## tetragonal Zr8LiPdAg2 in I4/mmm, under +3% shear between [100] and [001]
PET-OMat-S (machine-learned potential) results
E_strained − E_unstrained: 3.121 meV per atom
shear stress component: 1.588 GPa

## orthorhombic SbNS2Cl6 in Immm
r2SCAN+D3(BJ) results
remark: without LO-TO splitting
highest optical phonon frequency at Γ: 1551 cm-1

## tetragonal LiRb2N in P-4m2
PET-MAD-S 1.6 (machine-learned potential) results
remark: doubtful: it includes the strain energy of another functional's geometry
formation energy from the elements: 0.60 eV/atom

## TaVNi6 in Cmmm, +3% uniaxial strain along [100], other dimensions held
PET-OMAD-S (machine-learned potential) results
remark: without LO-TO splitting
highest optical phonon frequency at Γ: 266 cm-1